First-principles data

We ran vdW-DF-cx on C1 Si1 Ta2 (space group R-3m) (remark: doubtful: it includes the strain energy of another functional's geometry) and found that its enthalpy of formation is -0.45 eV/atom.
When Al3 Co1 Ni1 Ru1 (space group P4mm) is calculated with GGA-PBEsol (remark: doubtful: it includes the strain energy of another functional's geometry), the enthalpy of formation is -0.62 eV/atom.
When GeHf5N8 (space group Pm) is calculated with SCAN (remark: doubtful: it includes the strain energy of another functional's geometry), the enthalpy of formation is -1.50 eV/atom.
When HfZrCN (space group R3m) is calculated with LDA (remark: doubtful: it includes the strain energy of another functional's geometry), the enthalpy of formation is -1.63 eV/atom.